DFT results

Calculations on monoclinic Dy2O3 (space group C2/m, no. 12) (300 K) with r²SCAN yield a κL ∥ a (within one 100 nm grain) of 2.5 W/m·K, an intragrain lattice thermal conductivity along b for a grain size of 100 nm of 3.4 W/m·K and a lattice thermal conductivity along the c axis within a single 100 nm grain of 2.4 W/m·K.

Calculations on ZnBeSe2 (space group Pmn21) (at 300 K) with r²SCAN yield a κL ∥ a (within one 100 nm grain) of 10 W/m·K, an intragrain lattice thermal conductivity along b for a grain size of 100 nm of 6.7 W/m·K and a lattice thermal conductivity along the c axis within a single 100 nm grain of 7.4 W/m·K.

With r²SCAN, we obtain for BaMgSi (space group Pnma) (at 600 K) a κL ∥ a (within one 100 nm grain) of 0.95 W/m·K, an intragrain lattice thermal conductivity along b for a grain size of 100 nm of 1.2 W/m·K and a lattice thermal conductivity along the c axis within a single 100 nm grain of 0.74 W/m·K.

Calculations on tetragonal KLiTe (potassium lithium telluride) (space group P4/nmm, no. 129) (300 K) with r2SCAN+rVV10 yield a κL ∥ a (within one 100 nm grain) of 2.6 W/m·K, an intragrain lattice thermal conductivity along b for a grain size of 100 nm of 2.6 W/m·K and a lattice thermal conductivity along the c axis within a single 100 nm grain of 1.3 W/m·K.

Calculations on monoclinic BaAsSe3 (space group P2_1/c, no. 14) (300 K) with r2SCAN+rVV10 yield a κL ∥ a (within one 100 nm grain) of 0.63 W/m·K, an intragrain lattice thermal conductivity along b for a grain size of 100 nm of 0.60 W/m·K and a lattice thermal conductivity along the c axis within a single 100 nm grain of 0.82 W/m·K.

Calculations on Mg2RhIrO8 (space group Cmmm) (at 600 K) with r²SCAN yield a κL ∥ a (within one 100 nm grain) of 5.4 W/m·K, an intragrain lattice thermal conductivity along b for a grain size of 100 nm of 3.7 W/m·K and a lattice thermal conductivity along the c axis within a single 100 nm grain of 14 W/m·K.

With r²SCAN, we obtain for orthorhombic UO3 (uranium oxide) (space group P2_12_12_1, no. 19) (300 K) a κL ∥ a (within one 100 nm grain) of 2.9 W/m·K, an intragrain lattice thermal conductivity along b for a grain size of 100 nm of 3.1 W/m·K and a lattice thermal conductivity along the c axis within a single 100 nm grain of 2.2 W/m·K.

Calculations on monoclinic Ho3LiGe2O8F2 (space group C2/c, no. 15) (300 K) with r²SCAN yield a κL ∥ a (within one 100 nm grain) of 2.0 W/m·K, an intragrain lattice thermal conductivity along b for a grain size of 100 nm of 2.0 W/m·K and a lattice thermal conductivity along the c axis within a single 100 nm grain of 2.1 W/m·K.

With r²SCAN, we obtain for tetragonal BaLa2Ta2N6 (barium lanthanum tantalum nitride) (space group I4/mmm, no. 139) (300 K) a κL ∥ a (within one 100 nm grain) of 5.5 W/m·K, an intragrain lattice thermal conductivity along b for a grain size of 100 nm of 5.5 W/m·K and a lattice thermal conductivity along the c axis within a single 100 nm grain of 1.7 W/m·K.

With r²SCAN, we obtain for orthorhombic AgPd2P2O8 (space group Fddd, no. 70) (300 K) a κL ∥ a (within one 100 nm grain) of 4.9 W/m·K, an intragrain lattice thermal conductivity along b for a grain size of 100 nm of 2.4 W/m·K and a lattice thermal conductivity along the c axis within a single 100 nm grain of 3.0 W/m·K.

Calculations on Ca3SnTe4 (space group P4/mmm) (at 300 K) with r2SCAN+rVV10 yield a κL ∥ a (within one 100 nm grain) of 3.4 W/m·K, an intragrain lattice thermal conductivity along b for a grain size of 100 nm of 3.4 W/m·K and a lattice thermal conductivity along the c axis within a single 100 nm grain of 1.9 W/m·K.

With r²SCAN, we obtain for orthorhombic ordered Mg0.75Zn0.25O (space group Pmmm, no. 47) (600 K) a κL ∥ a (within one 100 nm grain) of 7.3 W/m·K, an intragrain lattice thermal conductivity along b for a grain size of 100 nm of 5.3 W/m·K and a lattice thermal conductivity along the c axis within a single 100 nm grain of 4.9 W/m·K.